[LDA] trigonal ordered Ga₀.₅Al₀.₅P [P3m1]: mean atomic volume = 19.9 Å³/atom
[r2SCAN] orthorhombic Ga₂In₃YN₆ [Amm2]: theoretical electronic band gap = 0.64 eV
[SevenNet-0 (machine-learned potential)] In5AlP6 [Pm]: B0 = 59 GPa
[PET-OMat-S (machine-learned potential)] orthorhombic In₃GaPSb₂As [Pmm2]: mean atomic volume = 30.6 Å³/atom
[GFN1-xTB (tight binding)] orthorhombic WMo₂ReS₈ [Imm2], +2.4% biaxial strain in the (010) plane (remark: doubtful: it relaxed to a cell whose proportions differ from the given one's by over 8%): mean atomic volume = 18.2 Å³/atom
[GW (G0W0@PBE)] rhombohedral Li₂BiNbO₆ [R-3], +1% biaxial strain in the (0001) plane: theoretical Eg^dir = 2.428 eV
[SCAN] V2HfMoO8 [Cmmm]: density of states N(E) averaged over approximately EF ± 0.4 eV = 0.353 states/eV per atom, spin polarization around the Fermi energy = 99.76 %, maximum site-projected spin moment = 1.430 μB
[PBE+U] monoclinic Cs₄Ni₂O₅ [C2/c]: E_f = -1.28 eV per atom
[PET-MAD-S 1.6 (machine-learned potential)] monoclinic In₂Al₂As₃Bi [Pm]: B0 = 55 GPa
[SCAN] cubic ordered Hf₀.₇₅Ti₀.₂₅N [Pm-3m], -1.5% biaxial strain in the (001) plane: theoretical electronic band gap = 0.00 eV
[PBEsol] trigonal ordered Na₀.₅Li₂.₅P [P3m1]: isotropic shear modulus μ (Hill approximation) = 27.23 GPa, Hill-averaged Young's modulus = 65.46 GPa, elastic modulus C11 = 86.36 GPa, elastic modulus C12 = 20.17 GPa, elastic modulus C13 = 14.37 GPa
[GW (G0W0@PBE)] monoclinic TiPtS₄ [P2/m]: theoretical electronic band gap = 1.01 eV